Compound; Symmetry; Case; Method; Calculated direct gap E_g,dir [eV]
monoclinic AuRbSeS2(1 1 0) slab; C2/c; d_slab = 10.9 Å; MS0; 2.205